DFT results

TiRuO4 in Cmmm, In substituting for Ti, 1 in 4 / r²SCAN / electronic DOS in a window of about ±0.4 eV centered on the Fermi energy 0.254 states/eV per atom / spin polarization near E_F -72.92 % / net μ_spin per cell 8.998 Bohr magnetons / largest atomic spin magnetic moment 1.267 Bohr magnetons
Hf4AuAgAl6 in C2/m, Au_Hf⁰ defect (next to 2 Ag, 9 Al, 1 Au and 4 Hf), supercell size: 36 atoms / GGA-PBEsol / electronic DOS in a window of about ±0.4 eV centered on the Fermi energy 0.560 states/eV per atom
VMoN2 in P63/mmc / r²SCAN / electronic DOS in a window of about ±0.4 eV centered on the Fermi energy 0.416 states/eV per atom
NbW3Se8 in Pmm2, V_Se⁰ defect (site 4 of 4), supercell size: 24 atoms / DFT-LDA (remark: doubtful: the average over energy may be far from the value at the Fermi level itself, and can even change the other way) / electronic DOS in a window of about ±0.4 eV centered on the Fermi energy 0.184 states/eV per atom
InMo in Pm-3m / optB88-vdW / electronic DOS in a window of about ±0.4 eV centered on the Fermi energy 1.200 states/eV per atom
BaAl2P2 in P63/mmc / r²SCAN / electronic DOS in a window of about ±0.4 eV centered on the Fermi energy 0.070 states/eV per atom
Ge2SiC in P3m1, Si_Ge⁰ defect (next to 3 C and 1 Si), supercell size: 36 atoms / GFN1-xTB (tight binding) / electronic DOS in a window of about ±0.4 eV centered on the Fermi energy 0.186 states/eV per atom
TiCo3Al2 in Pmma, Co_Al⁰ defect (site 2 of 2), supercell size: 24 atoms / GGA-PBE / electronic DOS in a window of about ±0.4 eV centered on the Fermi energy 0.620 states/eV per atom / spin polarization near E_F 2.95 % / net μ_spin per cell 7.079 Bohr magnetons / largest atomic spin magnetic moment 1.613 Bohr magnetons
Sn6Ge3Si5 in P1 / DFT-LDA / electronic DOS in a window of about ±0.4 eV centered on the Fermi energy 0.093 states/eV per atom
ordered Ta0.5Nb0.5WO4 in Cmm2 / GGA-PBE / electronic DOS in a window of about ±0.4 eV centered on the Fermi energy 0.368 states/eV per atom
TiSnS4 in P2/m, Ta_Ti defect, on 1 of 4 sublattice sites / PBE+D3(BJ) (remark: doubtful: the average over energy may be far from the value at the Fermi level itself, and can even change the other way) / electronic DOS in a window of about ±0.4 eV centered on the Fermi energy 0.186 states/eV per atom
SnSi5C4Ge2 in P3m1, P substituting for Ge (3-fold site), 25% P / AM05 / electronic DOS in a window of about ±0.4 eV centered on the Fermi energy 0.234 states/eV per atom
Pd3IrCo6 in Pm / RPBE / electronic DOS in a window of about ±0.4 eV centered on the Fermi energy 1.066 states/eV per atom / spin polarization near E_F -57.15 % / largest atomic spin magnetic moment 1.919 Bohr magnetons
Pb2Si4C5Ge in Cm / r²SCAN / electronic DOS in a window of about ±0.4 eV centered on the Fermi energy 0.068 states/eV per atom
ordered Hf0.5Zr0.5W0.5Mo1.5 in R3m / GGA-PBEsol / electronic DOS in a window of about ±0.4 eV centered on the Fermi energy 0.555 states/eV per atom
HFeSe2 in Pnnm, Mg_Fe defect, doped with 25% magnesium, biaxially strained by +0.8% in the ordered crystal's own (001) plane / GGA-PBE (remark: doubtful: the average over energy may be far from the value at the Fermi level itself, and can even change the other way) / electronic DOS in a window of about ±0.4 eV centered on the Fermi energy 0.511 states/eV per atom / spin polarization near E_F -42.54 %
HfZrN2 in P-3m1, Ti substituting for Hf, 1 in 8 / GGA-PBE / electronic DOS in a window of about ±0.4 eV centered on the Fermi energy 0.265 states/eV per atom
Ti3AlN4 in P3m1, V_Al⁰ defect, supercell size: 32 atoms / r²SCAN / electronic DOS in a window of about ±0.4 eV centered on the Fermi energy 0.377 states/eV per atom
MnP-type PdSi in Pnma, Ga_Si defect, 25% Ga doping / GGA-PBEsol / electronic DOS in a window of about ±0.4 eV centered on the Fermi energy 0.241 states/eV per atom
MoRe3S4Te4 in R3m, As substituting for Te (next to 3 Re), 1 in 8 / r²SCAN (remark: doubtful: the average over energy may be far from the value at the Fermi level itself, and can even change the other way) / electronic DOS in a window of about ±0.4 eV centered on the Fermi energy 0.220 states/eV per atom
α-Ta2C / DFT-LDA / electronic DOS in a window of about ±0.4 eV centered on the Fermi energy 0.316 states/eV per atom
IrCuAl4 in R-3m, neutral Cu vacancy, 24-atom cell / GGA-PBE / electronic DOS in a window of about ±0.4 eV centered on the Fermi energy 0.374 states/eV per atom
HfZrTiN3 in P3m1, Mn substituting for Ti, 1 in 4 / GGA-PBE (remark: doubtful) / electronic DOS in a window of about ±0.4 eV centered on the Fermi energy 0.388 states/eV per atom
VNbCN in P3m1 / revPBE / electronic DOS in a window of about ±0.4 eV centered on the Fermi energy 0.507 states/eV per atom
GaNb4Se8 in F-43m / LAK / electronic DOS in a window of about ±0.4 eV centered on the Fermi energy 0.447 states/eV per atom
TlIn in R-3m, Cd_Tl defect, 6.25% Cd doping / r²SCAN / electronic DOS in a window of about ±0.4 eV centered on the Fermi energy 0.573 states/eV per atom
BC2As in Pmm2, C_B⁰ defect, (100)-oriented, in-plane biaxial strain of +1%, supercell size 32 atoms / GGA-PBEsol / electronic DOS in a window of about ±0.4 eV centered on the Fermi energy 0.080 states/eV per atom
IrNiSi4 in R-3m / r²SCAN / electronic DOS in a window of about ±0.4 eV centered on the Fermi energy 0.205 states/eV per atom
SrAlSi in P-6m2 / GGA-PBE / electronic DOS in a window of about ±0.4 eV centered on the Fermi energy 0.363 states/eV per atom
TaW in Cmmm, Fe_W defect, 6.25% Fe doping / GGA-PBE / electronic DOS in a window of about ±0.4 eV centered on the Fermi energy 0.680 states/eV per atom
Nb2GaC in P63/mmc, H_i⁰ defect, supercell size: 32 atoms / GGA-PBE / electronic DOS in a window of about ±0.4 eV centered on the Fermi energy 0.372 states/eV per atom
TiV3Al2C2 in P3m1, Cd_Al defect (next to 6 Al and 6 V), on 1 of 8 sublattice sites / r²SCAN+SOC / electronic DOS in a window of about ±0.4 eV centered on the Fermi energy 0.492 states/eV per atom